We ran r2SCAN+rVV10 on CsI4In in P21/c and found that its bulk over shear modulus is 2.33, its longitudinal sound speed is 1.89 km/s, its transverse sound speed is 0.99 km/s, its mean sound speed is 1.10 km/s, its Debye temperature is 92 K and its minimum lattice thermal conductivity is 0.17 W/(m K).